DFT results

According to LAK on r2SCAN geometries, an In atom (bonded to 5 O; 2.45 Å from the defect) at an O vacancy (charge +2; the missing O was bonded to 4 In; nearest metals In at 2.1 Å, In at 2.2 Å, In at 2.5 Å, In at 2.7 Å and In at 3.0 Å) in amorphous In-Ga-Zn oxide (In:Ga:Zn = 10:1:1) (remark: such values missed their lab check, which had only other elements; a learned potential made the glass; includes a lasting rearrangement of the glass) has a quadrupole coupling C_Q of ¹¹⁵In of 260 MHz. At the LAK on r2SCAN geometries level, an In atom (bonded to 5 O at 2.09 to 2.19 Å) in amorphous oxide of In and Ga in the atomic ratio 3:1 (pristine, quenched model 7) (remark: such values missed their lab check, which had only other elements; a learned potential made the glass) shows a quadrupole coupling C_Q of ¹¹⁵In of 194 MHz. According to HSE06 on r2SCAN geometries, an In atom (bonded to 6 O; 3.04 Å from the defect) at interstitial H (charge +1; as a hydroxyl; nearest metals Zn at 2.4 Å, In at 2.6 Å, In at 2.7 Å, In at 3.0 Å and In at 3.1 Å) in amorphous oxide of In and Zn in the atomic ratio 5:1 (remark: such values missed their lab check, which had only other elements; a learned potential made the glass) has a quadrupole coupling C_Q of ¹¹⁵In of 146 MHz. At the r2SCAN with semicore states level, an In atom (bonded to 5 O at 2.01 to 2.21 Å) in amorphous multicomponent oxide with In, Ga and Zn cations in a mole ratio of 3:1:1 (pristine, quenched model 6) (remark: such values missed their lab check, which had only other elements; a learned potential made the glass; the sign means little, as η is near 1) shows a quadrupole coupling C_Q of ¹¹⁵In of 271 MHz.